Computed values

At the DFT (PBEsol) level, Ti-for-Sc substitution at the Σ3 (112)[1-10] STGB of L1_2 Al3Sc (areal solute density 1/1.64 nm⁻²) (remark: not checked against measurements) shows a min E_seg vs. substitutional solute in bulk Al3Sc (E_seg < 0: segregation favored) of -0.44 eV.